Simulation summary

a shorted capacitor of polar (Pca21) Hf0.5Zr0.5O2 (001) between Ti-ended TiN(111) electrodes, 8 cation planes thick, ordered alloy, rock-salt TiN strained to fit the film, abrupt single-domain model, polarization counted from cubic fluorite, with 1/2 H added for each outermost cation at its top interface, polarized toward the top interface by TASK on r2SCAN+rVV10 geometries (remark: not checked against measurements; the reference film became distorted at an interface) → electron barrier shift ΔΦ_e at the upper interface (nonstoichiometric minus stoichiometric) 1.24 eV
TiN/o-ZrO₂/TiN stack in short circuit ((001)-oriented Pca2_1 film, Ti-terminated (111) electrodes), 8 cation planes thick, rock-salt TiN strained to fit the film, abrupt single-domain model, polarization counted from cubic fluorite, with 1/2 N added for each outermost cation at its top interface, polarized away from the top interface by TASK on r2SCAN+rVV10 geometries (remark: not checked against measurements; a band edge is near the Fermi level in r2SCAN+rVV10, so carriers may spill into the film; electrons in the film probably pin an interface's barrier; a band edge is near the Fermi level in r2SCAN+rVV10, so carriers may spill into the film in the reference capacitor; electrons in the film probably pin an interface's barrier in the reference capacitor) → electron barrier shift ΔΦ_e at the upper interface (nonstoichiometric minus stoichiometric) 0.13 eV
a shorted capacitor of polar (Pca21) Hf0.5Zr0.5O2 (001) between W(110) electrodes, 8 cation planes thick, ordered alloy, bcc W strained to fit the film, abrupt single-domain model, polarization counted from cubic fluorite, with V in place of all the outermost cations and 1/2 O added for each outermost cation at its top interface, polarized away from the top interface by LDA on r2SCAN+rVV10 geometries (remark: not checked against measurements; sensitive to spin) → electron barrier shift ΔΦ_e at the upper interface (nonstoichiometric minus stoichiometric) 0.48 eV
short-circuited TiN(111)/wz-Al₀.₆₇Sc₀.₃₃N(0001)/TiN(111) heterostructure with each electrode terminated by its Ti plane, 8 cation planes thick, ordered alloy with zigzag chains of the rarer cation, rock-salt TiN strained to fit the film, abrupt single-domain model, with 1/3 N removed and 1/3 O added for each outermost cation at its top interface, polarized toward the top interface by LDA on r2SCAN+rVV10 geometries (remark: not checked against measurements; the electrode is strained by up to 5.6%) → electron barrier shift ΔΦ_e at the upper interface (nonstoichiometric minus stoichiometric) -0.84 eV